DFT results

non-crystalline Al2O3, reaction Al-O + H2 → Al-H + H-O of one molecule with one Al-O bond, breaking one 1.72 Å bond, chosen for its low saddle-point energy, between an attacked Al with 4 O ligands and a leaving O linking 3 Al at 127° and 148° to the bond
functional: PBE0-D3(BJ) on r2SCAN+rVV10 geometries
remark: not checked against measurements; a learned potential made the glass; other bonds change too; the search is unsure in glasses with a metal; includes a lasting rearrangement of the glass
energy of the pre-reaction complex relative to the gas-phase molecule and the bare glass: 0.23 eV

OH-containing amorphous SiO2 (OH/Si molar ratio 1/6, cell composition Si36O75H6), reaction Si-OH + HCl → Si-Cl + H2O of one molecule with one Si-OH bond, attack at Si in 4-fold O coordination, leaving O attached to 1 H and 1 Si with a bond angle of 118°, at one 1.62 Å bond selected for a low-energy TS
functional: rev-vdW-DF2 on r2SCAN+rVV10 geometries
remark: not checked against measurements; the glass is a bond-switching model
energy of the pre-reaction complex relative to the gas-phase molecule and the bare glass: -0.52 eV

B/P co-doped amorphous silica (3 B and 2 P per 14 Si, Si28B6P4O75 supercell), reaction Si-O + H2 → Si-H + H-O of one molecule with one Si-O bond, a single typical 1.61 Å bond between the attacked Si (bound to 4 O) and the leaving O (bound to 2 Si, bond angle 137°)
functional: r2SCAN+rVV10
remark: not checked against measurements; the glass is a bond-switching model
energy of the pre-reaction complex relative to the gas-phase molecule and the bare glass: 0.01 eV

amorphous SiOCN with 11 at.% H (Si40O40N18C10H14 model), reaction Si-O + H2O → Si-OH + H-O of one molecule with one Si-O bond, scissile bond of 1.65 Å chosen to give a low-energy transition structure, attacked Si center bearing 2 O and 2 N, departing O 2-fold coordinated by Si with a bond angle of 134°
functional: r2SCAN+rVV10
remark: not checked against measurements; the glass is a bond-switching model
energy of the pre-reaction complex relative to the gas-phase molecule and the bare glass: -0.65 eV

organosilicate glass (SiCOH) with two methyl groups to three Si (modelled as Si27C18O45H54), reaction Si-O + HBr → Si-Br + H-O of one molecule with one Si-O bond, at one 1.61 Å bond picked as typical, with the attacked Si bonded to 4 O, and the leaving O to 2 Si at an angle of 145° to the bond
functional: r2SCAN+rVV10
remark: not checked against measurements; the glass is a bond-switching model
energy of the pre-reaction complex relative to the gas-phase molecule and the bare glass: -0.43 eV

amorphous SiCN:H with a hydrogen content of 39 at.% (simulation cell Si36N22C28H54), reaction Si-N + HBr → Si-Br + H-N of one molecule with one Si-N bond, one representative bond, r = 1.76 Å, attacked atom Si (neighbors H ×1, N ×1, C ×2), leaving atom N (neighbors Si ×3, angles to the bond 106°/117°)
functional: r2SCAN on r2SCAN+rVV10 geometries
remark: not checked against measurements; the glass is a bond-switching model
energy of the pre-reaction complex relative to the gas-phase molecule and the bare glass: 0.67 eV

non-crystalline InGaZnO4, reaction In-O + H2O → In-OH + H-O of one molecule with one In-O bond, a single bond of length 2.13 Å selected for low TS energy, target In bound to 5 O, departing O bound to 1 Ga plus 2 In at 94° and 120° from the bond
functional: rev-vdW-DF2 on r2SCAN+rVV10 geometries
remark: not checked against measurements; a learned potential made the glass; other bonds change too; the search is unsure in glasses with a metal
energy of the pre-reaction complex relative to the gas-phase molecule and the bare glass: -0.62 eV

hydrogenated amorphous silicon carbide (a-SiC:H, 42 at.% H, Si40C44H60 cell), reaction Si-C + HF → Si-F + H-C of one molecule with one Si-C bond, at a representative 1.95 Å Si–C bond, with the attacked Si coordinated by 1 H and 3 C, and the leaving C by 4 Si at 108°, 109° and 110° to that bond
functional: r2SCAN on r2SCAN+rVV10 geometries
remark: not checked against measurements; the glass is a bond-switching model
energy of the pre-reaction complex relative to the gas-phase molecule and the bare glass: 0.00 eV

organosilica glass (SiCOH) with Si:CH3 = 3:1 (model composition Si30C10O55H30), reaction Si-CH3 + HF → Si-F + CH4 of one molecule with one Si-CH3 bond, one bond chosen for a low TS, 1.84 Å long, coordination 3 O + 1 C at the attacked Si and 3 H + 1 Si at the leaving C, angles to the bond at that C 110°, 111°, 112°
functional: PBE0-D3(BJ) on r2SCAN+rVV10 geometries
remark: not checked against measurements; the glass is a bond-switching model
energy of the pre-reaction complex relative to the gas-phase molecule and the bare glass: -0.35 eV

amorphous SiCN:H with a hydrogen content of 21 at.% (simulation cell Si46N32C26H28), reaction Si-N + HF → Si-F + H-N of one molecule with one Si-N bond, one 1.77 Å bond picked for low TS energy and forming Si–N–Si angles of 113° and 116°, with 1 H and 3 N on the attacked Si and 3 Si on the leaving N
functional: PBE0-D3(BJ) on r2SCAN+rVV10 geometries
remark: not checked against measurements; the glass is a bond-switching model; this glass's gap and easiest reactions may be those of defects
energy of the pre-reaction complex relative to the gas-phase molecule and the bare glass: -0.44 eV

non-crystalline Al2SiO5, reaction Si-O + NH3 → Si-NH2 + H-O of one molecule with one Si-O bond, Si–O scission at a site chosen as representative, 1.61 Å bond, target Si bound to 4 O, leaving-group O shared by 1 Si and 1 Al with a bridging angle of 150°
functional: rev-vdW-DF2 on r2SCAN+rVV10 geometries
remark: not checked against measurements; a learned potential made the glass; other bonds change too; the search is unsure in glasses with a metal
energy of the pre-reaction complex relative to the gas-phase molecule and the bare glass: 1.54 eV

FSG (SiOF) with 7 at.% F (modeled as Si36F8O68), reaction Si-F + HBr → Si-Br + HF of one molecule with one Si-F bond, cleavage of one 1.58 Å bond chosen for a low-lying product, between an attacked Si bonded to 1 F and 3 O and a leaving F bonded to 1 Si
functional: rev-vdW-DF2 on r2SCAN+rVV10 geometries
remark: not checked against measurements; the glass is a bond-switching model
energy of the pre-reaction complex relative to the gas-phase molecule and the bare glass: -0.40 eV

non-crystalline CaMgSi2O6, reaction Mg-O + H2O → Mg-OH + H-O of one molecule with one Mg-O bond, at one 1.97 Å bond picked as typical, with the attacked Mg bonded to 6 O, and the leaving O to 1 Si, 1 Mg and 1 Ca at angles of 101° and 129° to the bond
functional: rev-vdW-DF2 on r2SCAN+rVV10 geometries
remark: not checked against measurements; a learned potential made the glass; other bonds change too; the search is unsure in glasses with a metal
energy of the pre-reaction complex relative to the gas-phase molecule and the bare glass: -0.85 eV

organosilicate glass (SiCOH) with 25% of its bridges as Si-CH2-Si (Si32C16O48H32 model), reaction Si-C + HF → Si-F + H-C of one molecule with one Si-C bond, site selected as typical, Si–C distance 1.86 Å, first shell of 2 O and 2 C for the attacked Si, 2 H and 2 Si for the leaving C, Si–C–neighbor angles 108°, 110°, 118°
functional: r2SCAN on r2SCAN+rVV10 geometries
remark: not checked against measurements; the glass is a bond-switching model
energy of the pre-reaction complex relative to the gas-phase molecule and the bare glass: -0.42 eV

non-crystalline Si2N2O, reaction Si-O + H2 → Si-H + H-O of one molecule with one Si-O bond, attack on Si bonded to 1 O and 3 N, cleaving one typical 1.64 Å bond to O that bridges 2 Si at 157°
functional: r2SCAN on r2SCAN+rVV10 geometries
remark: not checked against measurements; a learned potential made the glass
energy of the pre-reaction complex relative to the gas-phase molecule and the bare glass: 0.19 eV

methyl-terminated OSG (SiCOH) with Me/Si = 1.0 (Si22C22O33H66 cell), reaction Si-O + NH3 → Si-NH2 + H-O of one molecule with one Si-O bond, at one 1.65 Å bond selected for low transition-state and product energies, attacked Si coordinated by 3 O and 1 C, leaving O by 2 Si, Si–O–Si angle 128°
functional: r2SCAN+rVV10
remark: not checked against measurements; the glass is a bond-switching model
energy of the pre-reaction complex relative to the gas-phase molecule and the bare glass: -0.26 eV

non-crystalline Hf2Si2O5N2, reaction Hf-N + NH3 → Hf-NH2 + H-N of one molecule with one Hf-N bond, site selected as typical, Hf–N distance 2.33 Å, first shell of 6 O and 1 N for the attacked Hf, 1 Si and 3 Hf for the leaving N, Hf–N–neighbor angles 90°, 101°, 114°
functional: rev-vdW-DF2 on r2SCAN+rVV10 geometries
remark: not checked against measurements; a learned potential made the glass; other bonds change too; the search is unsure in glasses with a metal; includes a lasting rearrangement of the glass
energy of the pre-reaction complex relative to the gas-phase molecule and the bare glass: 0.60 eV

amorphous HfSiO4, reaction Hf-O + HCl → Hf-Cl + H-O of one molecule with one Hf-O bond, at one 1.99 Å bond picked for a low transition state, with the attacked Hf bonded to 5 O, and the leaving O to 1 Si and 1 Hf at an angle of 109° to the bond
functional: r2SCAN on r2SCAN+rVV10 geometries
remark: not checked against measurements; a learned potential made the glass; the search is unsure in glasses with a metal
energy of the pre-reaction complex relative to the gas-phase molecule and the bare glass: -0.20 eV